{"compound": "CuIrF6 (copper iridium fluoride)", "space_group": "R-3, #148", "system": "(01-12) surface", "method": "HSE06, as a correction to r2SCAN+rVV10", "ionisation potential at the HSE06 level [eV]": 8.55, "electron affinity χ of the lowest-energy surface calculated with HSE06 [eV]": 6.54}